- AlHCl on W(110): rev-vdW-DF2 shortest bond from adsorbate Al to surface W 2.60 Å, shortest bond from adsorbate H to surface W 1.82 Å, Al-Cl bond length within the adsorbate 2.11 Å, Al-H bond length within the adsorbate 1.80 Å